First-principles data

C15 TiCo2 by DFT-LDA -> density of states within about 0.4 eV of the Fermi level 1.423 states/eV per atom